First-principles data

Q: What does PBEsol+U give for cubic SrTiO3?
A: The theoretical band gap is 2.34 eV.
Experimentally, it has a band gap of 3.2 eV (298 K).

Q: What does HISS give for BaSrRhGe (R3m)?
A: The theoretical band gap is 0.00 eV.

Task: estimate the r2SCAN result for trigonal HfMo2SiC4 (No. 156).
Answer: theoretical band gap 0.00 eV

Task: estimate the LDA result for rhombohedral CdTlSbTe (No. 160).
Answer: theoretical band gap 0.00 eV

Q: What does HISS+SOC give for Li5Ni (P-62m)?
A: The theoretical band gap is 0.00 eV.

Task: estimate the TPSSh result for rhombohedral RbBrF6 (No. 166) (biaxial ε_∥ = +1.5%, (10-10) plane).
Answer: theoretical band gap 4.99 eV

Q: What does HISS give for rhombohedral Ga2AlB2P5 (No. 160)?
A: The theoretical band gap is 1.70 eV.

Task: estimate the WC result for AlBN2 (P3m1) (at 5 GPa).
Answer: theoretical band gap 4.02 eV

Task: estimate the HSE06 result for tetragonal Al2AsSb (No. 115) (-1% [110] uniaxial strain).
Answer: theoretical band gap 1.32 eV

Q: What does HSE12s give for orthorhombic Cu2SnTe3 (No. 44) (under biaxial strain of +3% in the (010) plane, other dimensions fixed) (remark: doubtful)?
A: The theoretical band gap is 0.30 eV.

Task: estimate the HSE06 result for orthorhombic Al3BSbAs3 (No. 38).
Answer: theoretical band gap 1.48 eV

Task: estimate the M06-SX result for monoclinic Pb2ZnO2I2 (No. 12).
Answer: theoretical band gap 3.36 eV